DFT results

r²SCAN predicts that O8S2ScTl [P-3m1] (remark: doubtful) has an average electron effective mass of 1.27 m0.